First-principles data

* Lu2Mo2C3 (C2/m, #12): r²SCAN band center ε_2p − E_F of occupied C states -3.84 eV
* Ba2PdZn5 (Cmcm, #63): r²SCAN Im ε_inter at ħω = 3 eV 8.1, Im ε_inter at ħω = 5 eV 3.4
* Rb2CrAs2 (Ibam, #72): r²SCAN+rVV10 worst-axis ρ_0λ 118 ×10⁻¹⁶ Ω m², charge-current spin polarization P_j 100 %
* Cs2SnI5Cl (I4mm, #107): r²SCAN+rVV10 shifted to the HSE06 gap index of refraction at 589 nm for light polarized perpendicular to the c-axis 2.25, refractive index n in the crystallographic c direction at λ = 589 nm 2.13
* CoMn5(PO4)6 (P1): r²SCAN+U EFG tensor eigenvalue V_zz for Co -17.5 ×10²¹ V/m², (V_xx − V_yy)/V_zz at the Co site 0.97, magnitude of e²qQ/h at the Co site 177 MHz, highest-frequency Co NQR line 34.1 MHz
* Ba7InSb2O2 (I4/mmm, #139): r²SCAN+rVV10 ΔE_f -1.6 eV atom⁻¹
* FrTaN2 (Fd-3m): HSE theoretical smallest direct band-gap energy E_g,dir 3.12 eV, theoretical band gap with SOC 3.04 eV, theoretical E_g^dir (with SOC) 3.04 eV
* CaPaUS6 (P-31c): r²SCAN+rVV10 volume magnetization μ_0M 0.049 T